Crystal, Space group, Functional, Remark, Mixing enthalpy with respect to I4/mmm Ba4SbTe2Cl and I4/mmm Ca4SbTe2Cl [meV/atom]
BaCa3SbTe2Cl, Immm, DFT-PBEsol, doubtful: the cell and its end members may not have kept one structure, 31.23